DFT results

DFT-r2SCAN gives the (0001) surface of KGaGe (P63/mmc) (remark: may be polar) a surface energy γ of 0.71 J m-2.
DFT-r2SCAN gives Pd₂CaP₂ (I4/mmm) a ΔEf of -0.92 eV/atom.
DFT-r2SCAN predicts that Pd₃Ge (I4/mcm) has a ΔEf of -0.42 eV/atom.
r2SCAN+rVV10 gives the (211) surface of La3MgN (Pm-3m) a surface energy γ of 1.04 J m-2.